DFT results

| crystal | system | theory | remark | result |
|---|---|---|---|---|
| Si3H8* → SiH3SiH2SiH2* + H* step on Co/Si-terminated CoSi(100) carrying 0.6 preadsorbed 1,4-diisopropyl-1,4-diazabutadiene (iPr-dad) ligands per nm² | 1.56 nm² cell, iPr-dad: 1,4-diisopropyl-1,4-diazabutadiene | optB88-vdW//rev-vdW-DF2 | the same calculation in rev-vdW-DF2 missed its lab check on clean surfaces' barriers; an adsorbate has partly split; an adsorbed state may be short-lived; it may split as it lands | activation energy from the adsorbed reactant 0.26 eV |
| CH3CHNCH3* → CH3CNCH3* + H* on θ-CuAl2(101) (Al/Cu-terminated) | - | rev-vdW-DF2 | this method missed its lab check | activation energy from the adsorbed reactant 0.89 eV; ETS relative to the gas-phase reactant -0.47 eV |